First-principles data

r²SCAN run on non-crystalline InGaZnO4, Ga atom (bonded to 5 O; 3.67 Å from the defect) at an O vacancy holding one H (charge -1; as H on metal; the missing O was bonded to 3 In and 1 Zn; nearest metals In at 2.1 Å, Zn at 2.3 Å, In at 2.5 Å, In at 2.8 Å and Ga at 3.0 Å) (remark: not checked against measurements; a learned potential made the glass; it may ionize in a larger cell; metals trap two of the electrons, and in HSE06 such forms are almost never as stable as charge +1; includes a lasting rearrangement of the glass; without the cell's charged background, about 0.2 eV higher per unit of positive charge; with the core hole its sign may differ) finished: initial-state Ga 1s binding-energy shift (relative to its element's mean in the defect-free film) = 0.32 eV, initial-state Ga 1s binding-energy shift (relative to the same atom without the defect) = 0.21 eV